Simulation summary

MgInAlO4 (R3m), neutral Al interstitial, 28-atom cell by GGA-PBEsol → largest displacement magnitude among host-lattice atoms 0.878 Å